Computed values

gas-phase dissociation PtMe3(OH) → PtMe2(OH) + CH3 | B2GP-PLYP-D3(BJ)//ωB97X-D3(BJ) (remark: not checked against measurements) | bond dissociation energy at 0 K 2.19 eV
iridium (Ir) (Fm-3m, #225), isolated 1.11 nm thick (111) slab, number of atomic layers: 5, T: 300 K, transport axis: [10-1] | r²SCAN (remark: not checked against measurements; its moments are unsure) | ballistic conductance per width (Fermi level shifted by -0.2 eV) 26.7 G₀/nm | ballistic conductance per width (Fermi level shifted by -0.1 eV) 26.9 G₀/nm | ballistic conductance per width (Fermi level shifted by +0.1 eV) 26.1 G₀/nm | ballistic conductance per width (Fermi level shifted by +0.2 eV) 24.5 G₀/nm
Ge(100)-(2×1), with one H on each dimer atom, etch step (*Ge)2(*GeH)GeH + HF(g) + H2O(g) → (*Ge)2GeHF + *GeH2 + H2O(g) (HF breaking the Ge-Ge dimer bond, with H2O as the proton's relay), 1.28 nm² cell | HSE06-D3(BJ)//r²SCAN+rVV10 with a ωB97M-V cluster correction (remark: r2SCAN+rVV10 missed its lab check on barriers) | activation barrier (from the adsorbed state) 1.61 eV | transition-state energy (relative to the separated reactants) 0.91 eV | reverse barrier (from the adsorbed products) 1.58 eV
short-circuited SrIrO3(001)/wurtzite AlN(0001)/SrIrO3(001) capacitor with IrO2-terminated electrodes, 8 cation planes thick, cubic perovskite SrIrO3 strained to fit the film, single domain | r²SCAN+rVV10 (remark: this method missed its lab check; an electrode reconstructed; an interface reacted; includes any change in the interface's bonding) | change in the electron barrier on polarization switching (pointing away from the electrode minus toward it) 0.49 eV | change in the electron barrier on polarization switching (pointing away from the electrode minus toward it, scaled to a thick film) 0.50 eV | effective screening length 0.016 Å
isolated neutral Sc–In diatomic system, ΔE = E_pair − ΣE_atom, lowest electronic state identified | scalar-relativistic Hartree-Fock (remark: not checked against measurements) | interaction energy (0.7 Å apart) 589.1 eV | interaction energy (0.8 Å apart) 358.7 eV | interaction energy (0.9 Å apart) 230.5 eV | interaction energy (1 Å apart) 154.0 eV | interaction energy (1.1 Å apart) 105.4 eV | interaction energy (1.2 Å apart) 73.11 eV
WHCl5(ads) → WCl5(ads) + H(ads) on the W(110) surface | harmonic transition-state theory on RPBE//rev-vdW-DF2 (remark: a pose with a barely broken bond is lower; the saddle is mainly another motion than the bond's breaking) | log10 of the forward rate constant in s⁻¹ (200 °C) 12.7 | log10 of the forward rate constant in s⁻¹ (300 °C) 12.7 | log10 of the forward rate constant in s⁻¹ (400 °C) 12.8
amorphous In-Ga-Zn-O (In:Ga:Zn = 5:1:6), O atom (neighbours Zn at 1.89 Å (which has 3 O), Zn at 2.03 Å (4 O), Zn at 2.05 Å (4 O), In at 2.08 Å (5 O); 3.24 Å from the defect) at an O vacancy (charge +1; the missing O was bonded to 1 In, 1 Ga and 2 Zn; nearest metals Zn at 1.8 Å, Zn at 1.8 Å, In at 2.6 Å, Ga at 2.9 Å and Zn at 3.5 Å) | HSE06 on r²SCAN geometries (remark: not checked against measurements; a learned potential made the glass; it may ionize in a larger cell; this form is never the stable one in HSE06) | isotropic ¹⁷O hyperfine coupling -40.1 MHz | principal ¹⁷O hyperfine value (smallest in size) -34.7 MHz | principal ¹⁷O hyperfine value (middle in size) -35.1 MHz | principal ¹⁷O hyperfine value (largest in size) -50.5 MHz
biaxially strained (−1.5%) clean Si(001)-(2×1), reaction Bi (second layer) + Si (top layer) → Bi (top layer) + Si (second layer) (direct exchange between the top two layers; the two bonded atoms swap places directly, with no adatom or vacancy to help), cell cross-section 2.29 nm² parallel to the surface | transition-state theory on r²SCAN+rVV10 (remark: not checked against measurements) | log10 of the rate constant of crossing the barrier in s⁻¹ (from an intermediate, 400 °C) 9.1 | log10 of the rate constant of crossing the barrier in s⁻¹ (from an intermediate, 600 °C) 10.1 | log10 of the rate constant of crossing the barrier in s⁻¹ (from an intermediate, 800 °C) 10.7 | log10 of the rate constant of crossing the barrier in s⁻¹ (from an intermediate, 1000 °C) 11.1
α-quartz silicon dioxide, C dopant on an O site adjacent to a C dopant on an O site, charge -1, spin 1/2, about C1 symmetry, nucleus: O with 2 Si at 1.59 to 1.63 Å, 3.66 Å from the atom with the most spin | HSE06 | isotropic ¹⁷O hyperfine coupling a -23.6 MHz | axial ¹⁷O hyperfine coupling b (A∥ = a + 2b) -1.66 MHz | quadrupole coupling eQVzz/h of ¹⁷O -5.47 MHz | field-gradient asymmetry η 0.10 | net spin on the atom (in its Voronoi cell) 0.015 electrons | net s spin on the atom (in its PAW sphere) 0.003 electrons
Si(100)-(2×1) with H-Si-Si-H surface dimers (one H per dimer atom), reaction Si-H* + Ru(cymene)(chd) → Si-Ru(cymene)(chd·H)* (Ru(cymene)(chd) = (1,3-cyclohexadiene)(p-cymene)ruthenium), at a gas pressure of 10 Pa, in a 1.18 nm² simulation cell | transition-state theory on r²SCAN+rVV10 (remark: this method missed its lab check on sticking probabilities; a lower path may exist; crowded by its periodic images; the path runs on past a lower product; the product can fall back, so it assumes a further step that takes 1 s; the saddle covers only part of the step; with estimated vibrations) | log10 of the net rate per site in s⁻¹, ignoring competing reactions (150 °C) -10.5 | log10 of the net rate per site in s⁻¹, ignoring competing reactions (250 °C) -8.8 | log10 of the net rate per site in s⁻¹, ignoring competing reactions (350 °C) -8.7 | log10 of the net rate per site in s⁻¹, ignoring competing reactions (450 °C) -9.4
oxygen-vacancy–sulfur complex near the interface of an amorphous Al2O3 film on amorphous InGaZn4O7, at a depth of 0.2 Å in amorphous Al2O3 from interface 1 | HISS (remark: one site in one model; a metastable level in HSE06; the glass itself may hold the carrier; the same calculation in HSE06 missed its lab check) | transition level above valence band of amorphous InGaZn4O7 (+2/+1) 2.69 eV
gas-phase dissociative electron attachment e⁻ + AsH2(iPr) → AsH(iPr)⁻ + H | CCSD(T)//ωB97X-D3(BJ) (remark: not checked against measurements) | thermochemical threshold energy at 0 K 2.01 eV